## fluorite-type Al₂Pt (Fm3̄m), -2.4% axial strain in the [111] direction
SevenNet-l3i5 (machine-learned potential) results
remark: without LO-TO splitting
ω_max(Γ): 241 cm^-1

## Ca₂Br₇Cl (P1)
optB88-vdW results
remark: doubtful
electron band mass: 0.72 mₑ

## K₄IClBr₂ (I4̄), (001) plane strained biaxially by +0.75%
evGW0@r2SCAN results
calculated Eg^dir: 7.179 eV

## TiHfPb₂O₆ (Imm2)
r²SCAN results
formation energy from the elements: -2.57 eV/atom